First-principles data

- NiIrPt (P3̄m1): LDA V/N 13.1 Å3/atom